DFT results

According to r²SCAN, Mn6InGaC2 (Fm-3m) (-2% [001] uniaxial strain) has a density ρ of 6.935 g/cm^3, a mean nearest-neighbour distance of 2.162 Å, a d_min(C–first shell) of 1.972 Å, a longest C–X distance (X = first-shell neighbor) of 2.021 Å and a ⟨ε⊥⟩ of 0.419 %.